DFT results

[N12] H6RbRuY (F-43m, no. 216), using the KYRuH6 cell parameters (remark: without LO-TO splitting): highest zone-center phonon frequency = 1797 cm⁻¹
[DFT-PBEsol] AuCl2HNa4 (P2/m, no. 10) (remark: without LO-TO splitting): highest zone-center phonon frequency = 467 cm⁻¹
[HSE06+D3(BJ)] WHfS4 (P-6m2), on the lattice of WMoS4 (remark: without LO-TO splitting): highest zone-center phonon frequency = 467 cm⁻¹
[PET-OMAD-S (machine-learned potential)] Ga2Ge2La (I4/mmm, no. 139) (remark: without LO-TO splitting): highest zone-center phonon frequency = 220 cm⁻¹
[r2SCAN+D3(BJ)] foordite (Nb2O6Sn) (remark: without LO-TO splitting): highest zone-center phonon frequency = 899 cm⁻¹
[DFT-PBEsol] InO4W (P2_1/c, no. 14), under uniaxial strain of -2.4% in the [100] direction (remark: without LO-TO splitting): highest zone-center phonon frequency = 767 cm⁻¹
[DFT-PBEsol] AgCu4In (F-43m, no. 216) (remark: without LO-TO splitting): highest zone-center phonon frequency = 319 cm⁻¹
[DFT (LDA)] SeTe2 (P1, no. 1), -0.5% (001) biaxial strain (remark: without LO-TO splitting): highest zone-center phonon frequency = 161 cm⁻¹
[DFT (r2SCAN)] KSbTe2 (C2/c, no. 15) (remark: without LO-TO splitting): highest zone-center phonon frequency = 172 cm⁻¹
[DFT-PBEsol] AuCa2O6Sc (Fm-3m, no. 225) (remark: without LO-TO splitting): highest zone-center phonon frequency = 834 cm⁻¹
[HSE06+D3] Al2Cd2Se3Te2 (P-3m1, no. 164) (remark: without LO-TO splitting): highest zone-center phonon frequency = 464 cm⁻¹
[SevenNet-0+D3(BJ) (machine-learned potential)] Ag2CdSe2SiTe2 (C2, no. 5) (remark: without LO-TO splitting): highest zone-center phonon frequency = 410 cm⁻¹
[hybrid DFT (HSE06)] InSi2 (R-3m, no. 166) (remark: without LO-TO splitting): highest zone-center phonon frequency = 459 cm⁻¹
[DFT-PBEsol] STa (R-3m, no. 166) (remark: without LO-TO splitting): highest zone-center phonon frequency = 188 cm⁻¹
[DFT (r2SCAN)] AgAuNi2 (Fm-3m, no. 225) (remark: without LO-TO splitting): highest zone-center phonon frequency = 211 cm⁻¹
[SevenNet-l3i5 (machine-learned potential)] InSc2Zn (P4/mmm, no. 123), [100]–[001] shear strain: +4.5% (remark: without LO-TO splitting): highest zone-center phonon frequency = 172 cm⁻¹
[DFT-PBEsol] Ca2IP (R3m, no. 160) (remark: without LO-TO splitting): highest zone-center phonon frequency = 259 cm⁻¹
[DFT (r2SCAN)] Nb2W (I4/mmm, no. 139) (remark: without LO-TO splitting): highest zone-center phonon frequency = 233 cm⁻¹
[hybrid DFT (HSE06)] PtTe5 (P2/m, no. 10), [010]–[100] shear strain: +2.25% (remark: without LO-TO splitting): highest zone-center phonon frequency = 174 cm⁻¹
[DFT (r2SCAN)] AlNbO4 (P2/c, no. 13) (remark: without LO-TO splitting): highest zone-center phonon frequency = 847 cm⁻¹
[DFT-PBEsol] GeIr (P2_13, no. 198) (remark: without LO-TO splitting): highest zone-center phonon frequency = 224 cm⁻¹
[PET-OMat-S (machine-learned potential)] BeZnGe2As4 (I-42m) (remark: without LO-TO splitting): highest zone-center phonon frequency = 518 cm⁻¹
[MACE-MPA-0 (machine-learned potential)] B2Ir3Sr (P6/mmm, no. 191) (remark: without LO-TO splitting): highest zone-center phonon frequency = 590 cm⁻¹
[optB86b-vdW] CsCl-type AlTi (remark: without LO-TO splitting): highest zone-center phonon frequency = 316 cm⁻¹